Formula; Symmetry; Theory; Net moment [μB/atom]
CrSbI6; C2; r2SCAN+U+rVV10; 0.38